MgY2ScC [P4/mmm]
functional: PET-MAD-S 1.6 (machine-learned potential)
C44: 55.76 GPa
isotropic Poisson ratio (VRH): 0.217
polycrystalline longitudinal sound velocity: 6.275 km s⁻¹
transverse wave speed c_T in a polycrystalline solid: 3.771 km s⁻¹
Debye temperature (elastic): 438.2 K

cubic IrPdCuGa intermetallic [#216]
functional: rev-vdW-DF2
C44: 102.2 GPa
isotropic Poisson ratio (VRH): 0.355
polycrystalline longitudinal sound velocity: 4.679 km s⁻¹
transverse wave speed c_T in a polycrystalline solid: 2.220 km s⁻¹
Debye temperature (elastic): 310.1 K